Calculated properties

At the GGA-PBEsol level, Cd2SSe in P-4m2 (+3% biaxial strain in the (110) plane) shows an energy relative to the unstrained cell of 6.276 meV/atom and a mean in-plane stress, positive in tension of 1.254 GPa.

At the GGA-PBEsol level, Pb4SnSTe4 in R-3m (-1% biaxial strain in the (10-10) plane) shows an energy relative to the unstrained cell of 1.501 meV/atom and a mean in-plane stress, positive in tension of -0.776 GPa.

At the PET-OMAD-S (machine-learned potential) level, huanzalaite (MgWO4) (-1% biaxial strain in the (001) plane) shows an energy relative to the unstrained cell of 1.750 meV/atom and a mean in-plane stress, positive in tension of -2.583 GPa.

According to PET-MAD-S 1.6+D3(BJ) (machine-learned potential), AtCl3 in Cmc21 (+1.8% shear strain between [100] and [001]) (remark: doubtful: it relaxed to a cell whose proportions differ from the given one's by over 8%) has an energy relative to the unstrained cell of 0.130 meV/atom and a shear stress of 0.063 GPa.